| crystal | case | functional | remark | ¹⁷O A_iso [MHz] | ¹⁷O anisotropic hfi parameter (A∥ − a)/2 [MHz] | ¹⁷O quadrupolar coupling constant C_Q [MHz] | integrated spin magnetization in the atom's Voronoi volume [electrons] |
|---|---|---|---|---|---|---|---|
| theta-Al₂O₃ | complex formed by a magnesium-on-aluminum substitution and a fluorine-on-oxygen substitution (Mg_Al–F_O), charge +1, spin 1/2, on the O site with 3 Al at a mean 1.83 Å and the Al site with 6 O at a mean 1.93 Å, about C1 symmetry, nucleus: O with 3 Al at 1.77 to 1.87 Å, 2.63 Å from the atom with the most spin | PBEsol on HSE06 geometries | HSE06, which gave the structure, may spread the hole too far | -7.16 | -12.1 | 2.95 | 0.075 |